First-principles data

Formula & Space group & System & Theory & Remark & Result \\
\hline
BO* dissociation to B* and O* on the Si-terminated TaSi$_2$(10$\bar{1}$2) surface & - & - & harmonic transition-state theory on RPBE//rev-vdW-DF2 & - & 200 °C forward rate constant, log10(k/s⁻¹) 5.6; 300 °C forward rate constant, log10(k/s⁻¹) 6.8; 400 °C forward rate constant, log10(k/s⁻¹) 7.7 \\
amorphous form of InGaZnO$_4$ & - & O vacancy (charge +1; the missing O was bonded to 2 In and 1 Ga; nearest metals In at 1.7 Å, Ga at 1.9 Å, In at 2.3 Å, Ga at 3.7 Å and Ga at 3.7 Å) & DFT (r2SCAN) & not checked against measurements; a learned potential made the glass; this form is never the stable one in HSE06 & second-moment width √M$_2$ of the full In, Ga and H ESR hyperfine envelope 108.4 mT; standard deviation of the full EPR spectrum due to In, Ga and H hyperfine splittings excluding the largest-contributing nucleus 34.0 mT; fractional spin participation ratio in a supercell of approximately 170 atoms 0.066 \\
acetone adsorbed on Ru(0001), with a quarter layer of O in hcp hollows (2×2) & - & undissociated, 0.99 molecules/nm² & rev-vdW-DF2 & - & shortest bond from adsorbate O to surface Ru 2.11 Å \\
tetragonal-phase (P4mm) BaTiO$_3$(001) with VO$_2$-terminated SrVO$_3$(001) top and bottom contacts shorted together & - & 17-cation-layer film, BaO termination, SrVO$_3$ (cubic perovskite) strained to the film lattice, abrupt monodomain model & r2SCAN+rVV10 & not checked against measurements; carriers spilled into the film in r2SCAN+rVV10, so barriers and fields reflect a pinned band edge, not the interface & mid-film out-of-plane polarization as a fraction of the bulk value 79 % \\
RhSi (rhodium silicide) & Pnma & Rh$_{Si}$ center & PBEsol + dilute-defect thermodynamics & not checked against measurements & low-T effective defect formation energy, E$_f$^eff, for the on-stoichiometry crystal 3.09 eV \\
β-Si3N4(0001) with 6.0 NH2 and 6.0 NH per nm² & - & band of the C-H stretch of CH2 bonded to C and N (the higher in wavenumber of 2 such; 2 modes per cell) at the reacting site after the step N-H* + Hf(NEtMe)4 → N-Hf(NEtMe)3* + HNEtMe, 1.5 nm² cell & DFT (PBEsol) & not checked against measurements; the product may have lower forms; rough, from few k-points & IR intensity per cell summed over both in-plane directions 40 km/mol \\
gaseous thionyl chloride (SOCl2) & - & Cl atom (bonded to S; one of 2 alike), isolated molecule & HSE06 ΔSCF on r2SCAN+rVV10 geometries & - & Cl 2p3/2 core-electron binding energy (CEBE) relative to vacuum after calibration to a single measured line 206.45 eV; Cl 2p3/2 core-level shift (CLS) from the line of Cl bound to H in gas-phase HCl -0.94 eV \\
regular O atom near the interface of amorphous Al2O3 on β-Ga2O3(-201) & - & 2.6 Å into the amorphous Al2O3 from interface 2, total charge +1, reaction: O-H → H on another O, sought towards the channel's middle & DFT (r2SCAN) & one path at one site in one model; the products have a lower arrangement; not checked against measurements & reverse reaction barrier 0.71 eV; ΔE = E$_{final}$ − E$_{initial}$ -0.49 eV \\
amorphous GaZnO_x (Ga/Zn = 2/1) & - & Ga atom (bonded to 4 O; 3.70 Å from the defect) at an O vacancy (charge 0; the missing O was bonded to 2 Ga and 2 Zn; nearest metals Ga at 1.4 Å, Ga at 1.6 Å, Zn at 2.1 Å, Zn at 2.6 Å and Ga at 3.4 Å) & DFT (r2SCAN) & not checked against measurements; a learned potential made the glass; with the core hole its sign may differ & Ga 1s binding energy shift without final-state effects, relative to the Ga average in the defect-free film 0.04 eV; initial-state gallium 1s core-electron binding energy minus that of the same atom without the defect 0.10 eV \\
rocksalt-structured AlN with substitutional In at a cation fraction of 50% & - & fully relaxed, single Al$_{24}$In$_{24}$N$_{48}$ SQS & DFT (PBEsol) & not checked against measurements & a 4.402 Å \\
M-phase (P21/c) Hf$_{0.5}$Zr$_{0.5}$O$_2$ ($\bar{1}$01) film with 8 layers of metal ions and vacuum on both sides & - & alternating Hf/Zr layers, NH substituted for O at 1 site(s) per 35 Å² cell on each side & one-shot HSE06 on r2SCAN+rVV10 orbitals and geometries & not checked against measurements; sensitive to the arrangement of H; the k-mesh can miss a band edge & bulk-referenced electron affinity (average of the two surfaces) 1.63 eV \\
low quartz (silicon dioxide) & - & B$_{Si}$-P$_{Si}$ complex, charge 0, atom: P with 4 O at 1.46 to 1.58 Å, part of the defect & HSE06 ΔSCF on r2SCAN geometries & such values missed their lab check, which had only other elements & P 2p XPS chemical shift vs. P on the Si site (q = +1) -2.42 eV \\
the aqueous cleavage of the Si-N bond of Si(NH2)3-NHSiH3 (a cluster model of silicon nitride) by NH2O⁻ & - & 3 further explicit waters, etchant at 1 mol/L, associative path & LC-ωPBE-D3(BJ)/SMD//B3LYP-D4 & this method missed its lab check; in ωB97M-V/SMD it lies below a neighboring minimum, so is no barrier from that side & Gibbs free energy of TS3 (Si-N bond cleavage) relative to the separated reactants at 25 °C 56.6 kJ mol⁻¹ \\
Hf$_2$Si (dihafnium silicide) & I4/mcm & Si-rich by 0.2 at.% & PBEsol + transition-state theory with r2SCAN vibrations & the same calculation in r2SCAN missed its lab check on diffusion in compounds; a lower path may exist & in-plane (basal) diffusion activation energy Q at 300 °C for net transport of entire formula units (not tracer diffusion) 4.97 eV; log10 of the mass-transport (not tracer) diffusion coefficient of whole formula units in cm²/s at 100 °C in the basal plane -68.3; log10 of the mass-transport (not tracer) diffusion coefficient of whole formula units in cm²/s at 300 °C in the basal plane -44.9; log10 of the mass-transport (not tracer) diffusion coefficient of whole formula units in cm²/s at 400 °C in the basal plane -38.4 \\
EI fragmentation TaF$_2$(NH$_2$) + e⁻ → [NH$_2$]⁺ + TaF$_2$ + 2e⁻ (gas phase) & - & - & ωB97M-V//ωB97X-D3(BJ) & not checked against measurements; a ground state's spin is unsure & thermochemical onset at 0 K 15.75 eV \\
gas-phase electron-impact dissociative ionization e + SiH$_3$(SH) → SiH$_3$⁺ + SH + 2e & - & - & r2SCAN-D4//ωB97X-D3(BJ) & not checked against measurements & thermochemical onset at 0 K 11.90 eV \\